| Crystal | Symmetry | Case | Method | Result |
|---|---|---|---|---|
| L12 Ni₃Cu | - | at 4 GPa | MACE-MPA-0 (machine-learned potential) | atomic volume 11.0 Å3/atom |
| GeSi₂O₆ | C2 | - | HSE06@PBE | theoretical direct gap Eg,dir 6.668 eV |